crystal; symmetry; theory; electron DOS effective mass [mₑ]; Nc at 300 K [cm^-3]; gap to the next-higher conduction band in the same spin channel [eV]; mh [mₑ]; density-of-states mass md* for holes [mₑ]; valence-band effective DOS at 300 K [cm^-3]
K3OsBr2F6; C2/m; r2SCAN; 29; 3.9e+21; 0.03; 4.6; 5.6; 3.4e+20
BaCoNb2O8; P-1; r2SCAN+U; 14; 1.3e+21; 0.14; 12; 15; 1.5e+21